When orthorhombic S5 Ti1 Y2 (#62) is calculated with HSE06, the theoretical smallest valence-to-conduction band separation at the same k-point is 1.70 eV and the theoretical band gap with SOC is 1.69 eV.
We ran HSE06 on monoclinic Na2 Np1 O6 Sr3 (#12) and found that its theoretical smallest valence-to-conduction band separation at the same k-point is 3.76 eV.
We ran HSE06 on monoclinic Cl6 Co2 Zn1 (#15) and found that its theoretical smallest valence-to-conduction band separation at the same k-point is 4.57 eV.
When FrK2TaPo4 (I-42m) is calculated with HSE06, the theoretical smallest valence-to-conduction band separation at the same k-point is 1.58 eV, the theoretical band gap with SOC is 1.15 eV and the theoretical direct band gap with SOC is 1.15 eV.
When CsGaHP3O10 (Pca21) is calculated with HSE06, the theoretical smallest valence-to-conduction band separation at the same k-point is 7.01 eV and the theoretical band gap with SOC is 7.01 eV.
When orthorhombic Co2 Cs2 Pt1 Se4 (#69) is calculated with r2SCAN+rVV10, the theoretical smallest valence-to-conduction band separation at the same k-point is 0.73 eV and the theoretical band gap with SOC is 0.68 eV.
We ran HSE06 on rhombohedral Hf1 Li3 S8 Y3 (#166) and found that its theoretical smallest valence-to-conduction band separation at the same k-point is 2.62 eV, its theoretical band gap with SOC is 2.59 eV and its theoretical direct band gap with SOC is 2.59 eV.
We ran r2SCAN+U on monoclinic F6 Li1 Ra1 V1 (#5) and found that its theoretical smallest valence-to-conduction band separation at the same k-point is 1.92 eV and its theoretical band gap with SOC is 1.92 eV.
When FrKMnBr4 (P21/m) is calculated with HSE06, the theoretical smallest valence-to-conduction band separation at the same k-point is 4.59 eV and the theoretical band gap with SOC is 4.53 eV.
When orthorhombic Mn1 N3 Sr3 (#63) is calculated with HSE06, the theoretical smallest valence-to-conduction band separation at the same k-point is 1.72 eV.
We ran HSE06 on Na2BiPaO6 (R3) and found that its theoretical smallest valence-to-conduction band separation at the same k-point is 3.61 eV, its theoretical band gap with SOC is 3.00 eV and its theoretical direct band gap with SOC is 3.49 eV.
We ran r2SCAN+rVV10 on monoclinic C13H20Cl2N2Ru (#9) and found that its theoretical smallest valence-to-conduction band separation at the same k-point is 2.65 eV.
When tetragonal Br5 Cs2 I1 Zr1 (#107) is calculated with r2SCAN+rVV10, the theoretical smallest valence-to-conduction band separation at the same k-point is 2.57 eV and the theoretical band gap with SOC is 2.31 eV.
When monoclinic Ca2 O6 Ru1 Yb1 (#14) is calculated with HSE06, the theoretical smallest valence-to-conduction band separation at the same k-point is 2.63 eV.
When triclinic C24H30N2O6 (#1) is calculated with HSE06, the theoretical smallest valence-to-conduction band separation at the same k-point is 4.05 eV and the theoretical band gap with SOC is 4.05 eV.
We ran HSE06 on tetragonal Br4 O3 Rb10 (#139) and found that its theoretical smallest valence-to-conduction band separation at the same k-point is 1.68 eV and its theoretical band gap with SOC is 1.68 eV.